Simulation summary

r2SCAN+rVV10 gives a Cl atom (bonded to Mo, and to 2 Cu of the surface) of intact adsorbed MoO2Cl2 on clean Cu(111) (areal coverage of 1.14 per square nanometer) (remark: partly dissociated, with a bond stretched by over 18%; at best metastable, as a reacted form is lower) a bond length Cl-Mo of 2.80 Å, a shortest bond length Cl-Cu (to the surface) of 2.35 Å, a longest bond length Cl-Cu (to the surface) of 2.41 Å and a height above the adsorbate-free surface's top heavy atom of 2.1 Å. r2SCAN+rVV10 gives a Cl atom (in Cl3MoO; bonded to Mo; accepting an H bond from O; one of 3 alike) of the adsorbed product of the step O-H* + MoOCl4 → O-MoOCl3* + HCl on hydroxylated α-Al$_2$O$_3$(0001) termination with 15.3 μ-OH/nm² (areal coverage of 0.73 per square nanometer) (remark: the product may have lower forms) a bond length Cl-Mo of 2.44 Å, a hydrogen-bond length from H to its acceptor (accepted from O) of 2.23 Å and a height above the adsorbate-free surface's top heavy atom of 2.5 Å. r2SCAN+rVV10 predicts that a Cl atom (in Cl2MoO2; bonded to Mo) of reacted MoO2Cl2 (split into ClMoO2 (on Ga and N) and Cl (on Ga)) on clean (10$\bar{1}$0)-oriented GaN surface (areal coverage of 1.01 per square nanometer) (remark: other products may be lower) has a bond length Cl-Mo of 2.26 Å and a height above the adsorbate-free surface's top heavy atom of 3.4 Å. r2SCAN+rVV10 predicts that a Cl atom (bonded to Mo) of intact adsorbed MoCl5 on clean Ru(0001) (areal coverage of 0.99 per square nanometer) has a bond length Cl-Mo of 2.34 Å and a height above the adsorbate-free surface's top heavy atom of 4.5 Å. r2SCAN+rVV10 gives a Cl atom (in ClMoO2; bonded to Mo) of reacted MoO2Cl2 (split into ClMo (on Mo), 2 × O (on Mo) and Cl (on Mo)) on clean Mo(110) (areal coverage of 0.89 per square nanometer) (remark: other products may be lower) a bond length Cl-Mo of 2.30 Å and a height above the adsorbate-free surface's top heavy atom of 4.1 Å. r2SCAN+rVV10 gives a Cl atom (in C2H5Cl3Mo; bonded to Mo; accepting an H bond from O) of the adsorbed product of the step O-MoCl4* + BEt3 → O-MoEtCl3* + BEt2Cl (earlier: MoCl5 binds at O-H and loses Cl as HCl) on OH-terminated α-cristobalite SiO$_2$(101) bearing 4.9 single Si–OH groups per square nanometer (areal coverage of 0.61 per square nanometer) (remark: the product may have lower forms) a bond length Cl-Mo of 2.31 Å, a hydrogen-bond length from H to its acceptor (accepted from O) of 2.50 Å and a height above the adsorbate-free surface's top heavy atom of 2.3 Å. r2SCAN+rVV10 gives a Cl atom (in ClMoO2; bonded to Mo) of the adsorbed product of the step MoO2Cl2 → MoO2Cl* + Cl* on pristine p(2×2)-reconstructed Ge(100) with buckled dimers (areal coverage of 0.78 per square nanometer) (remark: the product may have lower forms) a bond length Cl-Mo of 2.26 Å and a height above the adsorbate-free surface's top heavy atom of 2.9 Å. r2SCAN+rVV10 predicts that a Cl atom (in ClMoO2; bonded to Mo) of the adsorbed product of the step N-H* + MoO2Cl2 → N-MoO2Cl* + HCl on AlN(10-10), with one NH2 on each top Al and one H on each top N (coverage 1.08 per nm²) (remark: the product may have lower forms) has a bond length Cl-Mo of 2.38 Å and a height above the adsorbate-free surface's top heavy atom of 1.9 Å. r2SCAN+rVV10 predicts that a Cl atom (in Cl3Mo; bonded to Mo, and to Co of the surface; one of 2 alike) of the adsorbed product of the step MoCl4* → MoCl3* + Cl* (earlier: MoCl5 dissociates at its bond to Cl) on clean Co(0001) (areal coverage of 1.19 per square nanometer) (remark: the product may have lower forms) has a bond length Cl-Mo of 2.34 Å, a bond length Cl-Co (to the surface) of 2.44 Å and a height above the adsorbate-free surface's top heavy atom of 2.6 Å. r2SCAN+rVV10 gives a Cl atom (in ClMoO2; bonded to Mo) of the adsorbed product of the step MoO2Cl2 → MoO2Cl* + Cl* on clean monoclinic HfO$_2$($\bar{1}$11) surface (areal coverage of 0.76 per square nanometer) (remark: the product may have lower forms) a bond length Cl-Mo of 2.25 Å and a height above the adsorbate-free surface's top heavy atom of 3.1 Å. r2SCAN+rVV10 gives a Cl atom (in Cl2HMoO2; bonded to Mo; one of 2 alike) of reacted MoO2Cl2 (split into Cl2MoO (on H and Si) and O (on Si)) on H/Si(111) (1 ML, one H on each top Si) (areal coverage of 0.87 per square nanometer) (remark: other products may be lower) a bond length Cl-Mo of 2.36 Å and a height above the adsorbate-free surface's top heavy atom of 3.1 Å. r2SCAN+rVV10 gives a Cl atom (in ClMoO2; bonded to Mo) of reacted MoO2Cl2 (split into ClMoO2 (on Ge and Si) and Cl (on Si)) on clean, dimerized Si$_{0.5}$Ge$_{0.5}$(100) with p(2x2) dimer buckling (areal coverage of 0.82 per square nanometer) (remark: one random arrangement of the alloy; other products may be lower) a bond length Cl-Mo of 2.24 Å and a height above the adsorbate-free surface's top heavy atom of 3.1 Å. r2SCAN+rVV10 gives a Cl atom (in ClMoO2; bonded to Mo) of the adsorbed product of the step MoO2Cl2 → MoO2Cl* + Cl* on clean W(110) (areal coverage of 0.88 per square nanometer) (remark: the product may have lower forms) a bond length Cl-Mo of 2.29 Å and a height above the adsorbate-free surface's top heavy atom of 3.9 Å. r2SCAN+rVV10 gives a Cl atom (in ClMoO2; bonded to Mo; accepting 2 H bonds from N) of the adsorbed product of the step N-H* + MoO2Cl2 → N-MoO2Cl* + HCl on TiN(111), with a full layer of NH in the places of the next N (coverage 1.08 per nm²) (remark: an idealized termination; the product may have lower forms) a bond length Cl-Mo of 2.31 Å, a shortest hydrogen-bond length from H to its acceptor (accepted from N) of 2.53 Å and a height above the adsorbate-free surface's top heavy atom of 3.0 Å. r2SCAN+rVV10 gives a Cl atom (bonded to Mo; one of 2 alike) of intact adsorbed MoO2Cl2 on clean (110)-oriented GaAs surface (areal coverage of 0.74 per square nanometer) a bond length Cl-Mo of 2.35 Å and a height above the adsorbate-free surface's top heavy atom of 2.9 Å. r2SCAN+rVV10 predicts that a Cl atom (in ClMoO2; bonded to Mo) of the adsorbed product of the step MoO2Cl2 → MoO2Cl* + Cl* on clean (110)-oriented InP surface (areal coverage of 0.68 per square nanometer) (remark: the product may have lower forms) has a bond length Cl-Mo of 2.24 Å and a height above the adsorbate-free surface's top heavy atom of 3.3 Å. r2SCAN+rVV10 gives a Cl atom (bonded to Mo, and to Si of the surface) of intact adsorbed MoO2Cl2 on clean CoSi$_2$(111) surface with Si–Co–Si trilayer termination (areal coverage of 0.91 per square nanometer) (remark: partly dissociated, with a bond stretched by over 18%) a bond length Cl-Mo of 2.78 Å, a bond length Cl-Si (to the surface) of 2.15 Å and a height above the adsorbate-free surface's top heavy atom of 2.3 Å. r2SCAN+rVV10 gives a Cl atom (in Cl4Mo; bonded to Mo, and to Rh of the surface; one of 2 alike) of the adsorbed product of the step MoCl5 → MoCl4* + Cl* on clean Rh(111) (areal coverage of 1.01 per square nanometer) (remark: the product may have lower forms) a bond length Cl-Mo of 2.40 Å, a bond length Cl-Rh (to the surface) of 2.41 Å and a height above the adsorbate-free surface's top heavy atom of 2.6 Å. r2SCAN+rVV10 gives a Cl atom (bonded to Mo, and to Ta of the surface; one of 2 alike) of intact adsorbed MoO2Cl2 on distorted, bare (100) slab of cubic TaN (areal coverage of 0.65 per square nanometer) (remark: the thin slab distorts; the surface is metastable, as it has a lower form) a bond length Cl-Mo of 2.58 Å, a bond length Cl-Ta (to the surface) of 2.51 Å and a height above the adsorbate-free surface's top heavy atom of 1.8 Å.